DFT results

When the gas-phase formation of Mo(CH3)Cl4 and Al(CH3)2Cl from MoCl5 and Al(CH3)3 via ligand exchange is calculated with ωB97X-D3(BJ), the r(Mo–Cl) of the reacting bond in the first reactant is 2.28 angstrom, the BO_Mayer(Mo–Cl) of the reacting bond in reactant 1 is 1.13, the q(Mo) (Hirshfeld, reactant 1) is 0.65 e, the bond distance d(Al–C) (reactant 2, reacting bond) is 1.96 angstrom, the Al–C Mayer bond order in the second reactant (reacting bond) is 1.05 and the Hirshfeld partial charge on the Al atom of the second reactant is 0.59 e. We ran ωB97X-D3(BJ) on the gas-phase ligand exchange MoO2Cl2 + AlH3 → MoH(O)2Cl + AlH2Cl and found that its r(Mo–Cl) of the reacting bond in the first reactant is 2.24 angstrom, its BO_Mayer(Mo–Cl) of the reacting bond in reactant 1 is 1.00, its q(Mo) (Hirshfeld, reactant 1) is 0.89 e, its bond distance d(Al–H) (reactant 2, reacting bond) is 1.59 angstrom, its Al–H Mayer bond order in the second reactant (reacting bond) is 0.95 and its Hirshfeld partial charge on the Al atom of the second reactant is 0.49 e. When the gas-phase silylation MoCl4 + SiH4 → Mo(SiH3)Cl3 + HCl is calculated with ωB97X-D3(BJ), the r(Mo–Cl) of the reacting bond in the first reactant is 2.22 angstrom, the BO_Mayer(Mo–Cl) of the reacting bond in reactant 1 is 1.12, the q(Mo) (Hirshfeld, reactant 1) is 0.61 e, the bond distance d(H–Si) (reactant 2, reacting bond) is 1.48 angstrom and the H–Si Mayer bond order in the second reactant (reacting bond) is 0.96. When the complex between the products MoCl4 and SiCl(OSiH3)3 of the gas-phase reaction of MoCl5 with Si(OSiH3)3 (triplet; second reactant: a molecular model of an E′ centre, which is a threefold Si with an unpaired electron; surface modeled: silica) is calculated with ωB97X-D3(BJ), the d(Mo–Cl) for the bond broken by the reaction is 2.67 angstrom, the Mayer bond order for the molybdenum–chlorine bond that undergoes cleavage in the reaction is 0.36, the r_Si–Cl (bond formed during the reaction) is 2.10 angstrom and the Si-Cl MBO (bond formed on reaction) is 0.94. When the transition state of the gas-phase protolysis MoCl5 + (CH3)2NNH2 → Mo(CH3N(CH3)NH)Cl4 + HCl (doublet path) is calculated with ωB97X-D3(BJ), the length of the breaking Mo–Cl bond is 2.68 angstrom, the order of the breaking molybdenum-chlorine bond from Mayer analysis is 0.57, the length of the breaking H–N bond is 1.32 angstrom, the order of the breaking hydrogen-nitrogen bond from Mayer analysis is 0.32, the forming Mo–N bond length is 2.09 angstrom and the Mayer bond order between the bond-forming Mo and N atoms is 1.21. When the gas-phase transition state leading from MoOCl4 + C6H5OH to MoO(OC6H5)Cl3 + HCl (singlet path; second reactant: a molecular model of a phenolic hydroxyl; surface modeled: an oxidised carbon mask, or a resist) is calculated with ωB97X-D3(BJ), the length of the breaking Mo–Cl bond is 2.79 angstrom, the order of the breaking molybdenum-chlorine bond from Mayer analysis is 0.49, the length of the breaking H–O bond is 1.26 angstrom, the order of the breaking hydrogen-oxygen bond from Mayer analysis is 0.35, the forming Mo–O bond length is 2.05 angstrom and the Mayer bond order between the bond-forming Mo and O atoms is 0.59. When an intermediate of the gas-phase ligand exchange MoOCl4 + BH3 → MoH(O)Cl3 + BH2Cl (singlet, with both the old and the new bonds) is calculated with ωB97X-D3(BJ), the d(Mo–Cl) for the bond broken by the reaction is 2.67 angstrom, the Mayer bond order for the molybdenum–chlorine bond that undergoes cleavage in the reaction is 0.42, the d(B–H) for the bond broken by the reaction is 1.38 angstrom, the Mayer bond order for the boron–hydrogen bond that undergoes cleavage in the reaction is 0.41, the r_Mo–H (bond formed during the reaction) is 1.81 angstrom and the Mo-H MBO (bond formed on reaction) is 0.51. When gaseous MoCl2Br2⁺ (doublet, cation of: dibromodichloromolybdenum) is calculated with ωB97X-D3(BJ), the Mo–Cl interatomic distance (central atom to ligand) is 2.156 angstrom, the Mo–Br interatomic distance (central atom to ligand) is 2.292 angstrom, the Br–Mo–Br angle is 110 deg, the Br–Mo–Cl angle is 108 deg and the Cl–Mo–Cl angle is 116 deg. We ran ωB97X-D3(BJ) on gaseous MoCl(CO)3⁻ (singlet, anion of: tricarbonylchloromolybdenum) and found that its internuclear separation R(Mo–Cl) is 2.401 angstrom, its Mo–C interatomic distance (central atom to ligand) is 1.902 angstrom, its C–Mo–C angle is 84 deg and its C–Mo–Cl angle is 130 deg. We ran ωB97X-D3(BJ) on the gas-phase protolysis MoOCl4 + H2O2 → MoO(OOH)Cl3 + HCl and found that its r(Mo–Cl) of the reacting bond in the first reactant is 2.27 angstrom, its BO_Mayer(Mo–Cl) of the reacting bond in reactant 1 is 1.09, its q(Mo) (Hirshfeld, reactant 1) is 0.82 e, its bond distance d(H–O) (reactant 2, reacting bond) is 0.97 angstrom and its H–O Mayer bond order in the second reactant (reacting bond) is 0.98. We ran ωB97X-D3(BJ) on the activated complex through which MoCl5 and SiH2I2 exchange ligands in the gas phase to form MoCl4I and SiH2ClI (on the doublet surface) and found that its length of the breaking Mo–Cl bond is 2.53 angstrom, its order of the breaking molybdenum-chlorine bond from Mayer analysis is 0.58, its length of the breaking Si–I bond is 2.73 angstrom, its order of the breaking silicon-iodine bond from Mayer analysis is 0.64, its forming Mo–I bond length is 2.76 angstrom and its Mayer bond order between the bond-forming Mo and I atoms is 0.78. We ran ωB97X-D3(BJ) on gaseous MoCl2I (name: dichloroiodomolybdenum) and found that its Mo–Cl interatomic distance (central atom to ligand) is 2.235 angstrom, its internuclear separation R(Mo–I) is 2.554 angstrom, its Cl–Mo–Cl angle is 122 deg and its Cl–Mo–I angle is 119 deg. When the reactant complex of the gas-phase ligand exchange MoO2Cl2 + Al(N(CH3)2)3 → MoO2(N(CH3)2)Cl + Al(N(CH3)2)2Cl (S = 0) is calculated with ωB97X-D3(BJ), the d(Mo–Cl) for the bond broken by the reaction is 2.32 angstrom, the Mayer bond order for the molybdenum–chlorine bond that undergoes cleavage in the reaction is 1.01, the d(Al–N) for the bond broken by the reaction is 1.98 angstrom, the Mayer bond order for the aluminum–nitrogen bond that undergoes cleavage in the reaction is 0.54, the r_Mo–N (bond formed during the reaction) is 2.16 angstrom and the Mo-N MBO (bond formed on reaction) is 0.65. When gaseous MoCl2 (name: molybdenum dichloride) is calculated with ωB97X-D3(BJ), the Mo–Cl interatomic distance (central atom to ligand) is 2.265 angstrom and the Cl–Mo–Cl angle is 131 deg. When the precomplex for the vapor-phase conversion of MoCl5 and Si(OCH3)(OSiH3)3 into Mo(OSi(OSiH3)3)Cl4 and CH3Cl (doublet; second reactant: a molecular model of a methoxy group; surface modeled: silica) is calculated with ωB97X-D3(BJ), the d(Mo–Cl) for the bond broken by the reaction is 2.30 angstrom, the Mayer bond order for the molybdenum–chlorine bond that undergoes cleavage in the reaction is 1.12, the d(C–O) for the bond broken by the reaction is 1.45 angstrom, the Mayer bond order for the carbon–oxygen bond that undergoes cleavage in the reaction is 0.81, the r_Mo–O (bond formed during the reaction) is 2.27 angstrom and the Mo-O MBO (bond formed on reaction) is 0.23. We ran ωB97X-D3(BJ) on the product complex for the gas-phase ligand-exchange reaction MoO2Cl2 + Si2H6 → MoH(O)2Cl + SiH3SiH2Cl (S = 0) and found that its d(Mo–Cl) for the bond broken by the reaction is 2.95 angstrom, its Mayer bond order for the molybdenum–chlorine bond that undergoes cleavage in the reaction is 0.24, its d(Si–H) for the bond broken by the reaction is 4.00 angstrom, its Mayer bond order for the silicon–hydrogen bond that undergoes cleavage in the reaction is 0.00, its r_Mo–H (bond formed during the reaction) is 1.70 angstrom and its Mo-H MBO (bond formed on reaction) is 0.94. We ran ωB97X-D3(BJ) on the pre-reactive complex in the gas-phase reaction of MoCl4 with HN(CH3)2 forming Mo(N(CH3)2)Cl3 and HCl (triplet spin state) and found that its d(Mo–Cl) for the bond broken by the reaction is 2.25 angstrom, its Mayer bond order for the molybdenum–chlorine bond that undergoes cleavage in the reaction is 1.05, its d(H–N) for the bond broken by the reaction is 1.02 angstrom, its Mayer bond order for the hydrogen–nitrogen bond that undergoes cleavage in the reaction is 0.94, its r_Mo–N (bond formed during the reaction) is 2.30 angstrom and its Mo-N MBO (bond formed on reaction) is 0.41. When the reactant complex of the gas-phase protolysis MoCl4 + (CH3)2NNH2 → Mo(CH3N(CH3)NH)Cl3 + HCl (triplet) is calculated with ωB97X-D3(BJ), the d(Mo–Cl) for the bond broken by the reaction is 2.26 angstrom, the Mayer bond order for the molybdenum–chlorine bond that undergoes cleavage in the reaction is 1.03, the d(H–N) for the bond broken by the reaction is 1.02 angstrom, the Mayer bond order for the hydrogen–nitrogen bond that undergoes cleavage in the reaction is 0.97, the r_Mo–N (bond formed during the reaction) is 2.31 angstrom and the Mo-N MBO (bond formed on reaction) is 0.43. We ran ωB97X-D3(BJ) on the product complex for the gas-phase abstraction reaction MoO2Cl2 + CH3 → MoO2Cl + CH3Cl (in the doublet electronic state) and found that its d(Mo–Cl) for the bond broken by the reaction is 2.47 angstrom, its Mayer bond order for the molybdenum–chlorine bond that undergoes cleavage in the reaction is 0.47, its r_C–Cl (bond formed during the reaction) is 1.80 angstrom and its C-Cl MBO (bond formed on reaction) is 0.89. When the activated complex through which MoO2Cl2 and SiH2I2 exchange ligands in the gas phase to form MoO2ClI and SiH2ClI (on the singlet potential energy surface) is calculated with ωB97X-D3(BJ), the length of the breaking Mo–Cl bond is 2.57 angstrom, the order of the breaking molybdenum-chlorine bond from Mayer analysis is 0.52, the length of the breaking Si–I bond is 2.71 angstrom, the order of the breaking silicon-iodine bond from Mayer analysis is 0.63, the forming Mo–I bond length is 2.72 angstrom and the Mayer bond order between the bond-forming Mo and I atoms is 0.78. When the reactant complex of the gas-phase reaction MoCl5 + Si(O)(OSiH3)2 → Mo(OSiCl(OSiH3)2)Cl4 (doublet; second reactant: a molecular model of a silanone, which is an Si=O; surface modeled: silica) is calculated with ωB97X-D3(BJ), the d(Mo–Cl) for the bond broken by the reaction is 2.43 angstrom, the Mayer bond order for the molybdenum–chlorine bond that undergoes cleavage in the reaction is 0.73, the r_Mo–O (bond formed during the reaction) is 3.95 angstrom, the Mo-O MBO (bond formed on reaction) is 0.06, the r_Si–Cl (bond formed during the reaction) is 2.33 angstrom and the Si-Cl MBO (bond formed on reaction) is 0.51. We ran ωB97X-D3(BJ) on gaseous MoCl4(NCMe)2⁻ (quartet, anion of: bis(acetonitrile)tetrachloromolybdenum) and found that its Mo–Cl interatomic distance (central atom to ligand) is 2.423 angstrom, its Mo–N interatomic distance (central atom to ligand) is 2.130 angstrom, its smallest ∠(Cl–Mo–Cl) is 90 deg, its largest chlorine–molybdenum–chlorine bond angle is 180 deg, its Cl–Mo–N angle is 90 deg and its N–Mo–N angle is 180 deg. When gaseous MoCl5Br is calculated with PBE0-D3(BJ), the Mo-Cl internuclear separation (center-ligand) is 2.280 angstrom, the Mo-Br internuclear separation (center-ligand) is 2.432 angstrom, the q_IAO of the central Mo is 1.23 e and the q(Mo) of the central atom from Bader analysis is 2.28 e. When the product complex for the gas-phase ligand-exchange reaction MoOCl3 + AlH(CH3)2 → MoH(O)Cl2 + Al(CH3)2Cl (in the doublet electronic state) is calculated with ωB97X-D3(BJ), the d(Mo–Cl) for the bond broken by the reaction is 2.48 angstrom, the Mayer bond order for the molybdenum–chlorine bond that undergoes cleavage in the reaction is 0.59, the d(Al–H) for the bond broken by the reaction is 4.46 angstrom, the Mayer bond order for the aluminum–hydrogen bond that undergoes cleavage in the reaction is 0.00, the r_Mo–H (bond formed during the reaction) is 1.68 angstrom and the Mo-H MBO (bond formed on reaction) is 0.93.